TiNbC2 [R-3m]; SevenNet-l3i5 (machine-learned potential); energy of formation: -0.74 eV/atom
GeSb2S2Te2 [Imm2]; DFT-PBE; energy of formation: -0.07 eV/atom
β-MoB2 [No. 166]; SevenNet-0 (machine-learned potential); energy of formation: -0.52 eV/atom; vs expt.: MoB2 (phase not stated): formation enthalpy = -23 kcal/mol (298 K)
LiAlCo4Se8 [F-43m]; DFT-PBEsol; energy of formation: -0.49 eV/atom
hexagonal CsTaTe3 [No. 194]; SevenNet-0 (machine-learned potential); energy of formation: -0.65 eV/atom
tetragonal WCo7 [No. 123]; DFT-PBEsol; energy of formation: 0.00 eV/atom
tetragonal CeO2 [No. 136]; DFT-r2SCAN (remark: doubtful: it includes the strain energy of another functional's geometry); energy of formation: -3.55 eV/atom; vs expt.: CeO2 (Fm-3m): formation enthalpy = -1088.7 kJ/mol (298 K)
TiWO5 [Pmm2]; DFT-PBEsol; energy of formation: -2.49 eV/atom
monoclinic H2ZnSiO4 [No. 6]; MACE-MPA-0 (machine-learned potential); energy of formation: -1.81 eV/atom
trigonal Pt2SSe3 [No. 156]; DFT-r2SCAN (remark: doubtful: it includes the strain energy of another functional's geometry); energy of formation: -0.41 eV/atom
monoclinic Au2Ga2S3Se [No. 6]; PET-MAD-S 1.6 (machine-learned potential); energy of formation: -0.25 eV/atom
δ-TaN; DFT-PBE (remark: doubtful: it includes the strain energy of another functional's geometry); energy of formation: -0.82 eV/atom; vs expt.: TaN (hexagonal): formation enthalpy = -251 kJ/mol (298 K)
In4PAs3 [Pmm2]; DFT (LDA); energy of formation: -0.21 eV/atom
rhombohedral Li2NbBiO6 [No. 146]; DFT-PBE; energy of formation: -1.80 eV/atom
tetragonal Li2Cu4FeO4 [No. 137]; PBE+U; energy of formation: -1.06 eV/atom
Ba2Au2CS [P-6m2]; WC (remark: doubtful: it includes the strain energy of another functional's geometry); energy of formation: -0.21 eV/atom